DFT results

Within DFT-PBE, a sheet of CdSe is found to have an average nearest-neighbor distance of 2.768 Å, a thickness between the outermost atoms of 3.260 Å, a lattice parameter a of 3.939 Å and an average Cd-site bond length (5 nearest neighbors) of 2.816 Å. tetragonal GeSi$_{3}$ (#115) (+2% (100) biaxial strain, out-of-plane dimension fixed) was studied in DFT-PBEsol, where its average nearest-neighbor distance equals 2.394 Å, its shortest Si nearest-neighbour distance equals 2.381 Å and its maximum first-shell Si–neighbour separation r$_{max}$ equals 2.431 Å. Within DFT-PBE, trigonal strontium plumbate (SrPbO$_{3}$) (#156) (remark: doubtful) is found to have an average nearest-neighbor distance of 2.305 Å. Within DFT (LDA), monoclinic Pb$_{2}$Na$_{3}$ (#12) (+4.5% shear, axes [001] and [010]) is found to have an average nearest-neighbor distance of 3.220 Å, a shortest Pb nearest-neighbour distance of 3.198 Å and a maximum first-shell Pb–neighbour separation r$_{max}$ of 3.544 Å. Within DFT-PBE, rock-salt scandium nitride (#225) (+3.6% (001) biaxial strain, out-of-plane dimension fixed) is found to have an average nearest-neighbor distance of 2.253 Å, a shortest Sc nearest-neighbour distance of 2.253 Å and a maximum first-shell Sc–neighbour separation r$_{max}$ of 2.334 Å. tetragonal Pb$_{2}$RbI$_{5}$ (#140) (+2.25% (110) biaxial strain, out-of-plane dimension fixed) was studied in DFT-PBEsol, where its average nearest-neighbor distance equals 3.245 Å, its shortest Pb nearest-neighbour distance equals 3.119 Å and its maximum first-shell Pb–neighbour separation r$_{max}$ equals 3.541 Å. Within DFT-PBEsol, hexagonal CuIr (#187) (+2.25% (0001) biaxial strain, out-of-plane dimension fixed) is found to have an average nearest-neighbor distance of 2.650 Å, a shortest Cu nearest-neighbour distance of 2.650 Å and a maximum first-shell Cu–neighbour separation r$_{max}$ of 2.714 Å. Within DFT-PBEsol, ZrHfO4 (Pmc21) (on the lattice of ZrTiO4) is found to have an average nearest-neighbor distance of 1.965 Å and an average Hf-site bond length (5 nearest neighbors) of 2.012 Å. Within DFT-PBE, hexagonal sodium peroxide (NaO) (#189) (-2.4% (11-20) biaxial strain, out-of-plane dimension fixed) is found to have an average nearest-neighbor distance of 1.948 Å, a shortest Na nearest-neighbour distance of 2.306 Å and a maximum first-shell Na–neighbour separation r$_{max}$ of 2.455 Å. Within DFT-PBEsol, Chevrel-phase PbMo$_{6}$S$_{8}$ (+2.4% (0001) biaxial strain, out-of-plane dimension fixed) is found to have an average nearest-neighbor distance of 2.432 Å, a shortest Mo nearest-neighbour distance of 2.381 Å and a maximum first-shell Mo–neighbour separation r$_{max}$ of 2.727 Å. Within DFT-PBEsol, a 2D slab of Ta$_{2}$PdS$_{5}$ is found to have an average nearest-neighbor distance of 2.419 Å, a thickness between the outermost atoms of 4.530 Å, a lattice parameter a of 3.402 Å, a unit-cell edge length b of 15.15 Å and an average distance from the S site to the atoms in its nearest-neighbour shell of 2.453 Å. trigonal GaIn$_{3}$N$_{4}$ (#156) (same cell size and shape as In$_{3}$ScN$_{4}$) was studied in DFT-r2SCAN, where its average nearest-neighbor distance equals 2.107 Å and its average Ga-site bond length (4 nearest neighbors) equals 2.075 Å.